1. lone Ru adatom on F/Si(111) with every first-layer Si atom bearing one F: rev-vdW-DF2 (remark: the same calculation in r2SCAN+rVV10 missed its lab check on barriers; it lies within the top layers, so is no ordinary adatom; an idealized termination) hopping diffusion barrier in the easiest direction 1.795 eV
2. a single Ir adatom on W(110) under 3% of biaxial compression: r²SCAN+rVV10 (remark: not checked against measurements) hopping diffusion barrier in the easiest direction 0.987 eV
3. a single Nb adatom on Co(0001): RPBE (remark: the same calculation in r2SCAN+rVV10 missed its lab check on barriers) hopping diffusion barrier in the easiest direction 0.267 eV
4. Ti adatom on Ir(111): DFT (PBEsol) (remark: the same calculation in r2SCAN+rVV10 missed its lab check on barriers) hopping diffusion barrier in the easiest direction 0.425 eV
5. a single Mo adatom on Mo(110) with Cr in a quarter of its top layer: RPBE (remark: not checked against measurements; the added element's arrangement is assumed) hopping diffusion barrier in the easiest direction 0.960 eV, barrier for exchange with a surface atom 1.833 eV
6. Mo adatom on Mg(0001): r²SCAN+rVV10 (remark: this method missed its lab check on barriers) hopping diffusion barrier in the easiest direction 0.019 eV
7. lone Ru adatom on the Si-alloyed Ta(110) surface, with Si in 25% of top-layer sites: RPBE (remark: not checked against measurements; a lower route may have been missed; the added element's arrangement is assumed) hopping diffusion barrier in the easiest direction 1.254 eV
8. Pt adatom on Ru(2 ML)/Pt(111), pseudomorphic: DFT (PBEsol) (remark: not checked against measurements; the added element's arrangement is assumed) hopping diffusion barrier in the easiest direction 0.470 eV
9. lone W adatom on the Zn-alloyed Cu(111) surface, with Zn in 25% of top-layer sites: DFT (PBEsol) (remark: not checked against measurements; the added element's arrangement is assumed) hopping diffusion barrier in the easiest direction 0.293 eV
10. a single Co adatom on Ti(0001): r²SCAN+rVV10 (remark: this method missed its lab check on barriers; functionals disagree on its spin) hopping diffusion barrier in the easiest direction 0.126 eV
11. Gd adatom on Ag(111): RPBE (remark: the same calculation in r2SCAN+rVV10 missed its lab check on barriers) hopping diffusion barrier in the easiest direction 0.009 eV
12. single Cl adatom on 1L-WSe2: r²SCAN+rVV10 (remark: this method missed its lab check on barriers) hopping diffusion barrier in the easiest direction 0.130 eV
13. isolated Co adatom on a pseudomorphic Pd monolayer on Ru(0001): r²SCAN+rVV10 (remark: not checked against measurements; the added element's arrangement is assumed) hopping diffusion barrier in the easiest direction 0.065 eV
14. single silicon adatom on bare TiN(111) ending in Ti: RPBE (remark: the same calculation in r2SCAN+rVV10 missed its lab check on barriers; the program warned about an electronic state; the slab's magnetism may be an artefact) hopping diffusion barrier in the easiest direction 0.254 eV
15. single Cu adatom on θ-TaN(0001), with a full layer of NH in the places of the next N: r²SCAN+rVV10 (remark: this method missed its lab check on barriers; the program warned about an electronic state; the slab's magnetism may be an artefact; an idealized termination) hopping diffusion barrier in the easiest direction 0.464 eV
16. lone Rh adatom on an Ru-doped Rh(111) surface (1/4 of top-layer sites substituted): RPBE (remark: not checked against measurements; the added element's arrangement is assumed) hopping diffusion barrier in the easiest direction 0.447 eV